crystal; case; method; defect's donor level by HSE06, below the conduction-band bottom [eV]; defect's deepest level by HSE06, from the nearer band edge [eV]
half-Heusler LiMgN; Al dopant on a Mg site (AlMg); a hydrogen-like model (on r²SCAN's band mass); 0.06; 0.06